rev-vdW-DF2 gives scission of surface-bound CHNH2 into surface-bound NH2 and CH on Mo(110) (remark: this method missed its lab check) an activation barrier from the adsorbed reactant of 0.63 eV. rev-vdW-DF2 predicts that cleavage of hydrogen from surface-bound HCHO, with HCO and H both staying adsorbed, on CoSi2(111) terminated by silicon (remark: this method missed its lab check) has an activation barrier from the adsorbed reactant of 0.67 eV and an energy of the transition state relative to the gas-phase reactant of -0.56 eV. rev-vdW-DF2 gives the reaction Ru(acac)3* → Ru(acac)2* + acac* on Ru(0001) precovered with 7.5 H per nm² (1.59 nm² cell, acac: acetylacetonate) (remark: this method missed its lab check on clean surfaces' barriers; DFT didn't follow the whole path) an activation barrier from the adsorbed reactant of 0.27 eV. r²SCAN+rVV10//rev-vdW-DF2 gives CH3OH(ads) → CH2OH(ads) + H(ads) on Rh(111) at a Cl precoverage of 6.0 nm⁻² (cell cross-section 1.01 nm^2) (remark: the same calculation in rev-vdW-DF2 missed its lab check on clean surfaces' barriers; the slab's lower magnetic state isn't used) an activation barrier from the adsorbed reactant of 0.83 eV, a reverse activation barrier from the separately adsorbed products of 0.69 eV and an energy of the transition state less that on the clean surface, both relative to the gas of 0.06 eV. r²SCAN+rVV10//rev-vdW-DF2 gives the TaNBr2(a) → TaBr2(a) + N(a) step on an ε-TaN(10-11) slab terminated by N (remark: the same calculation in rev-vdW-DF2 missed its lab check; the saddle has no imaginary mode on a rigid slab) an activation barrier from the adsorbed reactant of 1.81 eV. rev-vdW-DF2 predicts that the reaction CH2NH* → CH2N* + H* on Si-terminated IrSi(011) (axes b < a < c) (remark: this method missed its lab check) has an activation barrier from the adsorbed reactant of 1.06 eV and an energy of the transition state relative to the gas-phase reactant of -0.63 eV. RPBE//rev-vdW-DF2 predicts that the surface reaction C2H4(ads) → CH2CH(ads) + H(ads) on Al/Ni-terminated NiAl(110) initially covered with Al(CH3) at 6.4 per nm² (cell cross-section 0.94 nm^2) (remark: the layer rearranges into a higher form than its reference, and a lower one may exist; only an estimate, as no saddle converged) has an activation barrier from the adsorbed reactant of 2.34 eV, a reverse activation barrier from the separately adsorbed products of 0.57 eV and an energy of the transition state relative to the gas-phase reactant of 2.41 eV.